* the reaction Ir(CH2CHCH2)* → Ir* + CH2CHCH2* on Ir(111): harmonic transition-state theory on r2SCAN+rVV10//rev-vdW-DF2 (remark: the same calculation in rev-vdW-DF2 missed its lab check on barriers) log10(k1/s⁻¹), forward step, T = 200 °C 0.7, log10(k1/s⁻¹), forward step, T = 300 °C 2.6, log10(k1/s⁻¹), forward step, T = 400 °C 4.0, log10 of the reverse reaction rate per site in s⁻¹ at unit coverages and 300 °C 7.7
* elementary step NH* → H* + N* on the Si-terminated (111) surface of C54-TiSi2: harmonic transition-state theory on optB88-vdW//rev-vdW-DF2 (remark: the same calculation in rev-vdW-DF2 missed its lab check on barriers) log10(k1/s⁻¹), forward step, T = 200 °C 2.3, log10(k1/s⁻¹), forward step, T = 300 °C 4.2, log10(k1/s⁻¹), forward step, T = 400 °C 5.6, log10 of the reverse reaction rate per site in s⁻¹ at unit coverages and 300 °C 1.4
* the reaction Ru(EtCp)(dmpd)* + O* → Ru(dmpd)* + cyclo[C(CH2CH3)(O)CHCHCHCH]* on Ru(0001), dmpd: 2,4-dimethylpentadienyl: harmonic transition-state theory on rev-vdW-DF2 (remark: this method missed its lab check on barriers; an adsorbed state has a lower form, perhaps behind a barrier; a lower path, on which other bonds change too, may exist; a lower minimum lies just before the saddle; only an estimate, as no saddle converged) log10 of the forward rate constant in s⁻¹ at 200 °C, per site at unit coverages -10.6, log10 of the forward rate constant in s⁻¹ at 300 °C, per site at unit coverages -6.2, log10 of the forward rate constant in s⁻¹ at 400 °C, per site at unit coverages -3.2
* reaction Al(CH3CH(CH2)CH3)3* + ScCp2Cl* → Al(CH3CH(CH2)CH3)3Cl* + ScCp2* on Al/Sc-terminated Al3Sc(111): harmonic transition-state theory on RPBE//rev-vdW-DF2 (remark: the path may rise further; only an estimate, as no saddle converged) log10 of the forward rate constant in s⁻¹ at 200 °C, per site at unit coverages 4.4, log10 of the forward rate constant in s⁻¹ at 300 °C, per site at unit coverages 5.9, log10 of the forward rate constant in s⁻¹ at 400 °C, per site at unit coverages 6.9, log10 of the reverse reaction rate per site in s⁻¹ at unit coverages and 300 °C 11.6
* loss of one H atom from adsorbed CH2CCHCCH2 to the Mo(111) surface, leaving CH2CCHCCH* and H*: harmonic transition-state theory on RPBE//rev-vdW-DF2 log10(k1/s⁻¹), forward step, T = 200 °C 8.4, log10(k1/s⁻¹), forward step, T = 300 °C 9.1, log10(k1/s⁻¹), forward step, T = 400 °C 9.7, log10 of the reverse reaction rate per site in s⁻¹ at unit coverages and 300 °C 7.1
* reaction Al(CH3CH(CH2)CH3)3* → Al(CH3CH(CH2)CH3)2* + CH3CH(CH2)CH3* on Al-terminated θ-CuAl2(001) precovered with 1.1 acac per nm², 1.83 nm² cell, acac: acetylacetonate: harmonic transition-state theory on optB88-vdW//rev-vdW-DF2 (remark: the same calculation in rev-vdW-DF2 missed its lab check on clean surfaces' barriers; the surface itself rearranges; the barrier may be too high, as the path starts above the reactants' lowest state; the layer rearranges into a higher form than its reference, and a lower one may exist; may be too fast, as any rise to the separated fragments isn't counted) log10(k1/s⁻¹), forward step, T = 200 °C 5.6, log10(k1/s⁻¹), forward step, T = 300 °C 6.7, log10(k1/s⁻¹), forward step, T = 400 °C 7.6
* reaction Rh(acac)(CO)2* → Rh(acac)(CO)* + CO* on Si-terminated MnP-type RhSi(011) (axes b < a < c), acac: acetylacetonate: harmonic transition-state theory on rev-vdW-DF2 (remark: this method missed its lab check on barriers; a lower path, on which other bonds change too, may exist) log10(k1/s⁻¹), forward step, T = 200 °C 3.3, log10(k1/s⁻¹), forward step, T = 300 °C 5.0, log10(k1/s⁻¹), forward step, T = 400 °C 6.2, log10 of the reverse reaction rate per site in s⁻¹ at unit coverages and 300 °C 2.2, log₁₀ of the surface reaction probability per collision from the gas phase at 300 °C 0.0
* *CH3CH(CH3)CH3 → *CH3CH(CH2)CH3 + *H on the Al/Ni-terminated NiAl(110) facet: harmonic transition-state theory on RPBE//rev-vdW-DF2 (remark: the reactant is unbound in this method, so this means little) log10(k1/s⁻¹), forward step, T = 200 °C -3.5, log10(k1/s⁻¹), forward step, T = 300 °C -0.8, log10(k1/s⁻¹), forward step, T = 400 °C 1.2
* H atom transfer from adsorbed CHCHCHCH to the Si-terminated (112) surface of tetragonal MoSi2, leaving CHCHCHC*: harmonic transition-state theory on RPBE//rev-vdW-DF2 log10(k1/s⁻¹), forward step, T = 200 °C 6.0, log10(k1/s⁻¹), forward step, T = 300 °C 7.3, log10(k1/s⁻¹), forward step, T = 400 °C 8.2, log10 of the reverse reaction rate per site in s⁻¹ at unit coverages and 300 °C 4.1
* reaction Ti(N(CH3)2)2(NH2)* → Ti(N(CH3)2)(NH2)* + N(CH3)2* on N/Ti-terminated TiN(100): harmonic transition-state theory on rev-vdW-DF2 (remark: this method missed its lab check on barriers) log10(k1/s⁻¹), forward step, T = 200 °C -3.3, log10(k1/s⁻¹), forward step, T = 300 °C -0.6, log10(k1/s⁻¹), forward step, T = 400 °C 1.3, log10 of the reverse reaction rate per site in s⁻¹ at unit coverages and 300 °C 6.1
* *SiHCl2 → *SiHCl + *Cl on the Co/Si-terminated CoSi2(110) facet: harmonic transition-state theory on rev-vdW-DF2 (remark: this method missed its lab check on barriers) log10(k1/s⁻¹), forward step, T = 200 °C 9.8, log10(k1/s⁻¹), forward step, T = 300 °C 10.4, log10(k1/s⁻¹), forward step, T = 400 °C 10.7, log10 of the reverse reaction rate per site in s⁻¹ at unit coverages and 300 °C 10.0
* Cl atom transfer from adsorbed SiHCl to the Si-terminated NiSi2(111) surface, leaving SiH*: harmonic transition-state theory on r2SCAN+rVV10//rev-vdW-DF2 (remark: the same calculation in rev-vdW-DF2 missed its lab check on barriers) log10(k1/s⁻¹), forward step, T = 200 °C 9.5, log10(k1/s⁻¹), forward step, T = 300 °C 10.1, log10(k1/s⁻¹), forward step, T = 400 °C 10.4, log10 of the reverse reaction rate per site in s⁻¹ at unit coverages and 300 °C 6.8
* the reaction NH3* + O* → NH2* + OH* on N-terminated ε-TaN(10-11): harmonic transition-state theory on optB88-vdW//rev-vdW-DF2 (remark: the same calculation in rev-vdW-DF2 missed its lab check on barriers) log10 of the forward rate constant in s⁻¹ at 200 °C, per site at unit coverages 4.1, log10 of the forward rate constant in s⁻¹ at 300 °C, per site at unit coverages 5.5, log10 of the forward rate constant in s⁻¹ at 400 °C, per site at unit coverages 6.5, log10 of the reverse reaction rate per site in s⁻¹ at unit coverages and 300 °C 5.1
* reaction Rh(acac)(CO)2* → Rh(CO)2* + acac* on Rh(111) precovered with 10.2 Si per nm², 1.57 nm² cell, acac: acetylacetonate: harmonic transition-state theory on rev-vdW-DF2 (remark: this method missed its lab check on clean surfaces' barriers; may be too fast, as any rise to the separated fragments isn't counted) log10(k1/s⁻¹), forward step, T = 200 °C 10.6, log10(k1/s⁻¹), forward step, T = 300 °C 11.1, log10(k1/s⁻¹), forward step, T = 400 °C 11.5, log₁₀ of the surface reaction probability per collision from the gas phase at 300 °C 0.0
* *SiCl3N(CH3)2 → *SiCl2N(CH3)2 + *Cl on the Ni/Si-terminated NiSi(111) facet: harmonic transition-state theory on optB88-vdW//rev-vdW-DF2 (remark: the same calculation in rev-vdW-DF2 missed its lab check on barriers; the saddle is mainly another motion than the bond's breaking) log10(k1/s⁻¹), forward step, T = 200 °C 8.9, log10(k1/s⁻¹), forward step, T = 300 °C 9.5, log10(k1/s⁻¹), forward step, T = 400 °C 9.9, log10 of the reverse reaction rate per site in s⁻¹ at unit coverages and 300 °C -5.4, log₁₀ of the surface reaction probability per collision from the gas phase at 300 °C -2.6
* *CH3CO → *CH3C + *O on the Al/Rh-terminated RhAl(110) facet: harmonic transition-state theory on RPBE//rev-vdW-DF2 log10(k1/s⁻¹), forward step, T = 200 °C -2.0, log10(k1/s⁻¹), forward step, T = 300 °C 0.5, log10(k1/s⁻¹), forward step, T = 400 °C 2.3, log10 of the reverse reaction rate per site in s⁻¹ at unit coverages and 300 °C 2.0